First-principles data

compound; case; method; remark; result
O vacancy with 2 N in place of 2 O beside it near the interface of orthorhombic Hf0.5Zr0.5O2(100) on amorphous Al2O3; 0.0 Å into the amorphous Al2O3 from interface 1; HSE; "one site in one model; the glass itself may hold the carrier; the defect moves or rebonds away from this site; includes a wider rearrangement of the stack; this method missed its lab check"; "transition level above valence band of orthorhombic Hf0.5Zr0.5O2 (0/-1) 4.86 eV; transition level above valence band of orthorhombic Hf0.5Zr0.5O2 (-1/-2) 4.96 eV"
interstitial O near the interface of orthorhombic Hf0.5Zr0.5O2(100) on amorphous SiO2; 0.2 Å into the orthorhombic Hf0.5Zr0.5O2 from interface 1, bonded to 1 Hf + 2 Zr at charge +1, bonded to 1 Hf + 2 Zr at charge -2; HSE; "one site in one model; a metastable level; the defect moves or rebonds away from this site; this method missed its lab check"; "transition level above valence band of orthorhombic Hf0.5Zr0.5O2 (0/-1) 2.76 eV; transition level below conduction band of orthorhombic Hf0.5Zr0.5O2 (0/-1) 2.81 eV; transition level above valence band of amorphous SiO2 (0/-1) 3.36 eV; transition level below conduction band of amorphous SiO2 (0/-1) 4.11 eV; transition level above valence band of orthorhombic Hf0.5Zr0.5O2 (-1/-2) 1.20 eV; transition level below conduction band of orthorhombic Hf0.5Zr0.5O2 (-1/-2) 4.37 eV"